According to rev-vdW-DF2, RhH(CO)₂_ads on rhodium (111) has an intra-adsorbate Rh–H bond length of 1.71 Å.